* ThHf₂Fe₉ (R-3m): r²SCAN bulk modulus B 144 GPa